Calculated properties

Within r2SCAN, the manganese thorium nitride MnTh2N3 (Immm, orthorhombic) is found to have a formation energy of -1.6 eV/atom.
Cu2HgSiTe3Se (Cm, monoclinic) was studied in r2SCAN, where its formation energy equals -0.2 eV/atom.
the strontium silver zinc oxide Sr9Ag2Zn4O14 (C2/m, monoclinic) was studied in HSE06, where its formation energy equals -2.2 eV/atom.
Within r2SCAN, Th5PSe4 (I4/mmm, tetragonal) is found to have a formation energy of -1.7 eV/atom.
IrSbSe4 (Pnma, orthorhombic) was studied in vdW-DF-cx, where its formation energy equals -0.2 eV/atom.
Rh4Si3As (Pm, monoclinic) was studied in r²SCAN+rVV10, where its formation energy equals -0.8 eV/atom.
Sr2H3I (P-3m1) was studied in r2SCAN, where its formation energy equals -1.0 eV/atom.
Within r2SCAN, the uranium niobium carbide UNbC2 (R-3m, rhombohedral) (spin polarization neglected) is found to have a formation energy of -0.5 eV/atom.
Co2GeSi (P21) was studied in r2SCAN, where its formation energy equals -0.2 eV/atom.
MAX-phase Ti2GeC was studied in r2SCAN, where its formation energy equals -0.9 eV/atom.
the lanthanum gold silicide LaAu2Si2 (I4/mmm, tetragonal) was studied in r2SCAN, where its formation energy equals -0.7 eV/atom.
Within r²SCAN+rVV10, Pt5InP (P4/mmm) is found to have a formation energy of -0.5 eV/atom.
Ba4Ti3O10 (I4/mmm) was studied in r²SCAN+rVV10, where its formation energy equals -3.4 eV/atom.
the Zr-Cu-Zn compound Zr6Cu7Zn16 (Fm-3m, cubic) was studied in r2SCAN, where its formation energy equals -0.3 eV/atom.
Li5NbO5 (C2/m) was studied in r2SCAN, where its formation energy equals -2.5 eV/atom.
Within r2SCAN, the yttrium copper chromium oxide YCu3Cr4O12 (Im-3, cubic) is found to have a formation energy of -2.0 eV/atom.
Within r2SCAN, Ni5O4(AsO4)2 (C2/m, monoclinic) is found to have a formation energy of -1.1 eV/atom.
NaMnIO6 (P312) was studied in r²SCAN+U, where its formation energy equals -1.2 eV/atom.
Within r²SCAN+rVV10, Cu2MgSiS4 (I-42m, tetragonal) is found to have a formation energy of -0.9 eV/atom.
Within r2SCAN, MnGaAl (Amm2) is found to have a formation energy of -0.2 eV/atom.
Within r²SCAN+rVV10, Na8As2Se (C2/m, monoclinic) is found to have a formation energy of -0.7 eV/atom.
Within r2SCAN, the Y-Cu-Al compound YCu4Al2 (I4/mmm, tetragonal) is found to have a formation energy of -0.4 eV/atom.
Within r²SCAN+U, the hafnium vanadium fluoride HfVF6 (Fm-3m, cubic) is found to have a formation energy of -3.7 eV/atom.
the hafnium zirconium nitride HfZr3N (Pmn21, orthorhombic) was studied in r2SCAN, where its formation energy equals -0.8 eV/atom.